First-principles data

α-cristobalite SiO2(101) with 4.9 single silanols per nm², reaction B-O-H* + GaMe3 → B-O-GaMe2* + CH4 (next cycle's ligand exchange; following O-H* + BCl3 → O-BCl2* + HCl and then O-BCl2* + H2O → O-BCl(OH)* + HCl and then O-BCl(OH)* + H2O → O-B(OH)2* + HCl; the grafted B is bonded to one O of the surface), 1.63 nm² cell | transition-state theory on rev-vdW-DF2//r2SCAN+rVV10 (remark: r2SCAN+rVV10 missed its lab check on barriers) | log10 of the rate constant of crossing the barrier in s⁻¹ (from the adsorbed state, 300 °C): 5.9 | log10 of the rate constant of crossing the barrier in s⁻¹ (from the adsorbed state, 400 °C): 6.9